compound; theory; remark; thermochemical threshold energy at 0 K [eV]
the gas-phase ion-pair formation e⁻ + SbS2 → SbS⁺ + S⁻ + e⁻; CCSD(T)//ωB97X-D3(BJ); not checked against measurements; 7.97
gas-phase dissociative ionization e⁻ + GaMeEt → GaEt⁺ + CH3 + 2 e⁻; CCSD(T)//ωB97X-D3(BJ); not checked against measurements; 8.89
neutral loss of SH on electron ionization of gaseous BBr2(SH) (products: BBr2⁺ + SH + 2 e⁻); B2GP-PLYP-D3(BJ)//ωB97X-D3(BJ); not checked against measurements; 11.47
dissociation of an isolated SOI2 molecule into SOI and I⁻ upon capture of a free electron; PBE0-D3(BJ)//ωB97X-D3(BJ); not checked against measurements; -1.88